{"formula": "Ca2BiNbO6", "sg": "C2/m, #12", "case": "-2% [010] uniaxial strain", "xc": "DFT-HSE06", "maximum distance from Ca to its first-shell neighbors [Å]": 2.416, "strain averaged over the two transverse directions [%]": 0.533}
{"formula": "Ga8P7Sb", "sg": "I-42m, #121", "case": "in the unit cell of Ga8As7Sb", "xc": "DFT-HSE06", "theoretical E_gap [eV]": 1.40}
{"formula": "In2PbFeCl6", "sg": "R-3, #148", "xc": "MACE-MPA-0 (machine-learned potential)", "formation enthalpy [eV per atom]": -0.98}
{"formula": "Lu2Fe2O3Se2", "sg": "I4/mmm, #139", "xc": "DFT-r2SCAN", "remark": "doubtful", "formation enthalpy [eV per atom]": -2.16}